First-principles data

Q: What does r2SCAN+D3(BJ) give for PbSi5C6 in P-4m2?
A: The ΔH_f is 0.01 eV per atom.

Task: estimate the PET-OMat-S (machine-learned potential) result for Nb2Ag in I4/mcm.
Answer: ΔH_f 0.46 eV per atom

Task: estimate the r2SCAN meta-GGA result for RbInGeBr6 in P312.
Answer: ΔH_f -1.21 eV per atom

Q: What does r2SCAN+rVV10 give for TePI in P3m1 (same cell size and shape as TeAsI)?
A: The theoretical E_g is 0.88 eV.